## AgCu5 (P2/m)
PBEsol results
heat of formation: 0.07 eV per atom